First-principles data

- ordered Ga₀.₂₅Al₀.₇₅N [P3m1]: DFT-r2SCAN magnetic moment 0.00 μB per atom
- Ir₄LaCsGe₂Si₂ [P4/mmm]: DFT-PBEsol density 9.96 g/cm³, states at Fermi level 0.44 per eV per atom
- Pd₆YO₈ [Fm-3m]: DFT-r2SCAN volume 14.7 Å³ per atom
- Co₃ZrMgCaNaSi₃ [P4/nmm]: DFT-r2SCAN bulk modulus 45 GPa
- Zn₅S₃F₄ [P2₁2₁2]: r2SCAN+rVV10 formation energy -1.76 eV per atom
- CrAlS₃ [Cmc2₁]: r2SCAN+rVV10 density 3.01 g/cm³, energy above competing phases 13 meV/atom, cohesive energy 4.49 eV/atom
- TcW₇Lu₁₅PbO₄₈ [P1]: r2SCANh calculated band gap 1.37 eV
- Ti3Te2O12 [P321]: DFT-HSE06 calculated least direct gap 3.68 eV, calculated band gap with spin-orbit coupling 3.67 eV
- Co₈Hf₆Sc₃ [P4/m]: DFT-r2SCAN shear modulus 72 GPa, Young's modulus 181 GPa
- CaBe2N2 [I4/mcm], neutral N vacancy: DFT-r2SCAN change of the net moment by a vacancy 0.00 μB
- RbY2InSe4 [R-3m]: r2SCAN+rVV10 magnetic moment 0.00 μB per atom
- Pt₃Nb [I4/mmm]: r2SCAN+rVV10 formation energy -0.71 eV per atom
- BeCdTe₂ [Pna2₁], carriers: holes: DFT-HSE06 hole mass in HSE06, in the lightest direction 0.33 mₑ, hole mass in HSE06, in the heaviest direction 1.01 mₑ, assured density-of-states mass of the holes in HSE06 0.45 mₑ, complexity factor of the holes in HSE06 0.9, assured complexity factor of the holes in HSE06 0.9, least vertical distance from the holes' band to the next, near its edge, in HSE06 0.06 eV
- ZnCu₄Th (211) surface [F-43m]: DFT-r2SCAN surface energy 1.61 J/m²
- TaPd24Cu2Zn10Al11 [P-3m1], (11-20) surface: PET-MAD adsorption energy of whole N2 by a learned potential, which relaxed the structures -0.72 eV
- ZrSr₂GeO₆ [R-3]: DFT-r2SCAN volume 12.4 Å³ per atom
- Mg₃AsN [R-3c]: DFT-r2SCAN calculated band gap 2.05 eV
- Dy5Lu3Ir2Al2 [F-43m]: DFT-r2SCAN mean energy of a set of vacancies 2.04 eV
- AlW₈ [I4/mmm]: DFT-r2SCAN formation energy 0.03 eV per atom
- GaTiV2N2 [P3m1]: DFT-r2SCAN largest atomic moment 0.96 μB, magnetisation 0.00 T, size of the spin polarisation at Fermi level 0.00 %, lead of parallel spins over the best other order -17 meV per magnetic atom
- KNH2 [P21/m]: DFT-r2SCAN magnetic moment 0.00 μB per atom
- SiS₂O₈ [Pnnm]: HSEsol formation energy -1.69 eV per atom
- Hg₂Ag₂Zr₁₅Sb [P4₂/m]: r2SCAN+rVV10 density 8.19 g/cm³, energy above competing phases 28 meV/atom, cohesive energy 5.23 eV/atom, states at Fermi level 0.54 per eV per atom
- Cd₃SbI₃ [Cmc2₁]: r2SCAN+rVV10 volume 39.9 Å³ per atom